Simulation summary

## Al2Lu (Fd-3m), 0.2 at.% excess Lu
RPBE + transition-state theory with r²SCAN vibrations results
remark: the same calculation in r2SCAN missed its lab check on diffusion in compounds; a lower path may exist
Arrhenius activation energy of the Lu net-transport diffusion coefficient (not the tracer one) at 300 °C: 1.71 eV
lg D of Lu at 100 °C, mass-transport diffusivity rather than tracer diffusivity, D in cm² s⁻¹: -27.5
lg D of Lu at 300 °C, mass-transport diffusivity rather than tracer diffusivity, D in cm² s⁻¹: -19.5
lg D of Lu at 400 °C, mass-transport diffusivity rather than tracer diffusivity, D in cm² s⁻¹: -17.2

## orthorhombic LuSi (lutetium silicide) (Cmcm), Si excess of 0.2 at.%
PBEsol + transition-state theory with r²SCAN vibrations results
remark: the same calculation in r2SCAN missed its lab check on diffusion in compounds; a lower path may exist
activation energy for net-transport (not tracer) diffusion of Lu along the b axis at 300 °C: 2.75 eV
log10 D_Lu (cm²/s) at 100 °C, ∥ b, net transport, not tracer: -42.2
log10 D_Lu (cm²/s) at 300 °C, ∥ b, net transport, not tracer: -29.3
log10 D_Lu (cm²/s) at 400 °C, ∥ b, net transport, not tracer: -25.7

## cubic intermetallic Al₃Lu (Pm3̄m), Lu excess of 0.2 at.%
r²SCAN + transition-state theory with r²SCAN vibrations results
remark: this method missed its lab check on diffusion in compounds; a lower path may exist
Arrhenius activation energy of the Lu net-transport diffusion coefficient (not the tracer one) at 300 °C: 1.73 eV
lg D of Lu at 100 °C, mass-transport diffusivity rather than tracer diffusivity, D in cm² s⁻¹: -27.2
lg D of Lu at 300 °C, mass-transport diffusivity rather than tracer diffusivity, D in cm² s⁻¹: -19.1
lg D of Lu at 400 °C, mass-transport diffusivity rather than tracer diffusivity, D in cm² s⁻¹: -16.8
frequency factor D0 for net Lu transport (not the tracer value): 0.0001 cm²/s
activation volume ΔV* of the net-transport diffusion coefficient of Lu (not the tracer coefficient): 0.99 atomic volumes